According to PBEsol, a neutral Nb vacancy in NbCuIn2 (P4/mmm) (32-atom cell, from the pure elements) has a formation energy of 0.36 eV.

According to PBEsol, monoclinic magnesium copper gold germanide Mg4CuAu2Ge (C2/m) has a density of states within about 0.4 eV of the Fermi level of 0.285 states/eV per atom and an energy of mixing from Mg4Au3Ge and Mg4Cu3Ge in the R-3m structure of -4.410 meV/atom.